DFT results

gaseous PdOBr⁺, triplet, cation of: bromooxopalladium / PBE0-D3(BJ)//ωB97X-D3(BJ) (remark: a ground state's spin is unsure) / electronic energy of the quintet relative to the triplet 0.14 eV
gaseous WS, name: tungsten monosulfide / ωB97M-V//ωB97X-D3(BJ) (remark: a ground state's spin is unsure) / electronic energy of the quintet relative to the triplet 0.23 eV
gaseous FeCpCl(CO), name: carbonylchloro(cyclopentadienyl)iron / B2GP-PLYP-D3(BJ)//ωB97X-D3(BJ) (remark: a ground state's spin is unsure) / electronic energy of the quintet relative to the triplet 0.09 eV
gaseous Zr(MeCp)⁻, triplet, anion of: (methylcyclopentadienyl)zirconium / B2GP-PLYP-D3(BJ)//ωB97X-D3(BJ) / electronic energy of the quintet relative to the triplet 0.34 eV
gaseous TaI2⁻, triplet, anion of: tantalum diiodide / B2GP-PLYP-D3(BJ)//ωB97X-D3(BJ) (remark: a ground state's spin is unsure) / electronic energy of the quintet relative to the triplet 0.29 eV
gaseous CrCp2, name: bis(cyclopentadienyl)chromium / B2GP-PLYP-D3(BJ)//ωB97X-D3(BJ) / electronic energy of the quintet relative to the triplet 0.40 eV
gaseous Ru(O2CH)⁺, triplet, cation of: (formato)ruthenium / ωB97M-V//ωB97X-D3(BJ) / electronic energy of the quintet relative to the triplet 0.33 eV
gaseous MoOCl⁻, triplet, anion of: chlorooxomolybdenum / B2GP-PLYP-D3(BJ)//ωB97X-D3(BJ) (remark: a ground state's spin is unsure) / electronic energy of the quintet relative to the triplet 0.20 eV
gaseous V(OiPr)2⁻, triplet, anion of: diisopropoxovanadium / B2GP-PLYP-D3(BJ)//ωB97X-D3(BJ) (remark: spin-contaminated) / electronic energy of the quintet relative to the triplet 0.31 eV
gaseous MoMe(CO)2⁺, triplet, cation of: dicarbonyl(methyl)molybdenum / B2GP-PLYP-D3(BJ)//ωB97X-D3(BJ) / electronic energy of the quintet relative to the triplet 0.35 eV
gaseous Ru(iPrCp)⁻, triplet, anion of: (isopropylcyclopentadienyl)ruthenium / PBE0-D3(BJ)//ωB97X-D3(BJ) (remark: a ground state's spin is unsure) / electronic energy of the quintet relative to the triplet 0.01 eV
gaseous WFCl, name: chlorofluorotungsten / r2SCAN-D4//ωB97X-D3(BJ) (remark: a ground state's spin is unsure) / electronic energy of the quintet relative to the triplet -0.44 eV
gaseous WHF2⁻, triplet, anion of: difluorohydridotungsten / ωB97M-V//ωB97X-D3(BJ) (remark: a ground state's spin is unsure) / electronic energy of the quintet relative to the triplet 0.22 eV
gaseous Mo(CO)(PMe3), name: carbonyl(trimethylphosphine)molybdenum / B2GP-PLYP-D3(BJ)//ωB97X-D3(BJ) (remark: spin-contaminated) / electronic energy of the quintet relative to the triplet 0.58 eV
gaseous RuF3⁺, triplet, cation of: ruthenium trifluoride / r2SCAN-D4//ωB97X-D3(BJ) (remark: a ground state's spin is unsure) / electronic energy of the quintet relative to the triplet -0.10 eV
gaseous Fe(CO)(NO)⁺, triplet, cation of: carbonyl(nitrosyl)iron / ωB97M-V//ωB97X-D3(BJ) (remark: a ground state's spin is unsure; spin-contaminated) / electronic energy of the quintet relative to the triplet 0.34 eV
gaseous TaMe, name: methyltantalum / ωB97M-V//ωB97X-D3(BJ) / electronic energy of the quintet relative to the triplet 0.49 eV
gaseous Mo(NtBu), name: (tert-butylimido)molybdenum / B2GP-PLYP-D3(BJ)//ωB97X-D3(BJ) (remark: a ground state's spin is unsure; spin-contaminated) / electronic energy of the quintet relative to the triplet 0.27 eV
gaseous Mo(iPrCp)⁺, triplet, rearranged, cation of: (isopropylcyclopentadienyl)molybdenum / ωB97M-V//ωB97X-D3(BJ) / electronic energy of the quintet relative to the triplet 0.23 eV
gaseous RhF(OH)⁺, triplet, cation of: fluoro(hydroxo)rhodium / B2GP-PLYP-D3(BJ)//ωB97X-D3(BJ) / electronic energy of the quintet relative to the triplet 0.21 eV
gaseous Rh(O)H2⁺, triplet, rearranged, cation of: dihydridooxorhodium / PBE0-D3(BJ)//ωB97X-D3(BJ) / electronic energy of the quintet relative to the triplet 0.49 eV
gaseous OsOCl⁺, triplet, cation of: chlorooxoosmium / ωB97M-V//ωB97X-D3(BJ) (remark: a ground state's spin is unsure) / electronic energy of the quintet relative to the triplet 0.48 eV
gaseous Mo(NtBu)H⁻, triplet, anion of: (tert-butylimido)hydridomolybdenum / r2SCAN-D4//ωB97X-D3(BJ) (remark: a ground state's spin is unsure) / electronic energy of the quintet relative to the triplet -0.15 eV
gaseous Ru(OAc)⁺, triplet, cation of: (acetato)ruthenium / B2GP-PLYP-D3(BJ)//ωB97X-D3(BJ) / electronic energy of the quintet relative to the triplet 0.27 eV
gaseous MoH(CO)2⁺, triplet, cation of: dicarbonylhydridomolybdenum / PBE0-D3(BJ)//ωB97X-D3(BJ) (remark: a ground state's spin is unsure) / electronic energy of the quintet relative to the triplet 0.19 eV
gaseous RuBr3⁺, triplet, cation of: ruthenium tribromide / r2SCAN-D4//ωB97X-D3(BJ) (remark: a ground state's spin is unsure) / electronic energy of the quintet relative to the triplet 0.01 eV
gaseous RuHCl2⁺, triplet, cation of: dichlorohydridoruthenium / PBE0-D3(BJ)//ωB97X-D3(BJ) / electronic energy of the quintet relative to the triplet 0.19 eV
gaseous IrS⁻, triplet, anion of: iridium monosulfide / ωB97M-V//ωB97X-D3(BJ) / electronic energy of the quintet relative to the triplet 0.37 eV
gaseous FeS2, name: iron disulfide / r2SCAN-D4//ωB97X-D3(BJ) (remark: the quintet is spin-contaminated, so the true gap may differ much; a ground state's spin is unsure) / electronic energy of the quintet relative to the triplet -0.22 eV
gaseous Cr(acac)3⁺, triplet, cation of: tris(acetylacetonato)chromium / B2GP-PLYP-D3(BJ)//ωB97X-D3(BJ) (remark: a ground state's spin is unsure) / electronic energy of the quintet relative to the triplet 0.05 eV
gaseous Mo(allyl)2, name: bis(allyl)molybdenum / ωB97M-V//ωB97X-D3(BJ) (remark: a ground state's spin is unsure) / electronic energy of the quintet relative to the triplet 0.10 eV / electronic energy of the singlet relative to the triplet 0.22 eV
gaseous Ti(C5Me5)⁻, triplet, anion of: (pentamethylcyclopentadienyl)titanium / ωB97M-V//ωB97X-D3(BJ) (remark: a ground state's spin is unsure) / electronic energy of the quintet relative to the triplet 0.52 eV